DFT results

[LAK ΔSCF on r2SCAN geometries] amorphous multicomponent oxide with In, Ga and Zn cations in a mole ratio of 10:1:1, O atom (neighbours Ga at 1.86 Å (which has 4 O), In at 2.05 Å (5 O), In at 2.28 Å (6 O), In at 2.57 Å (6 O); 2.08 Å from the defect) at an O vacancy (charge +2; the missing O was bonded to 2 In and 1 Ga; nearest metals In at 2.0 Å, In at 2.2 Å, Ga at 2.3 Å, In at 3.6 Å and Zn at 3.8 Å) (remark: not checked against measurements; a learned potential made the glass; includes a lasting rearrangement of the glass; without the cell's charged background, about 0.2 eV higher per unit of positive charge): O 1s core-level shift (CLS) from the mean O binding energy in the pristine film = 0.60 eV
[PBEsol ΔSCF on r2SCAN geometries] HfZrO4 (Pc), Ag-on-Hf substitution, polar orthorhombic phase, Hf and Zr in alternate (001) planes, charge -3, atom: O with 2 Zr at 2.09 to 2.11 Å, 1 Hf at 2.15 Å and 1 Ag at 2.32 Å, 2.3 Å from the defect (remark: such values missed their lab check): ΔE_B(O 1s) relative to the same site in the perfect lattice = -0.92 eV, O 1s binding energy minus its site-averaged value in the defect-free lattice = -0.70 eV
[RPBE ΔSCF on r2SCAN+rVV10 geometries] Ru(0001) (clean surface), O atom (bonded to O, and to 2 Ru of the surface) of intact adsorbed O2, areal coverage of 0.99 per square nanometer (remark: not checked against measurements; at best metastable, as a reacted form is lower): O 1s CLS relative to O coordinated to 2 H in an isolated H2O molecule, with the pre-adsorption surface work function added = -3.91 eV
[HSE06 ΔSCF on r2SCAN geometries] amorphous Ga-Zn-O with Ga:Zn = 2:1, O atom (neighbours Ga at 1.85 Å (which has 4 O), Ga at 1.86 Å (4 O), Ga at 1.93 Å (3 O); 3.13 Å from the defect) at an O vacancy (charge 0; the missing O was bonded to 3 Ga; nearest metals Ga at 1.4 Å, Ga at 1.6 Å, Ga at 2.3 Å, Ga at 3.4 Å and Zn at 3.4 Å) (remark: not checked against measurements; a learned potential made the glass): O 1s core-level shift (CLS) from the mean O binding energy in the pristine film = 0.29 eV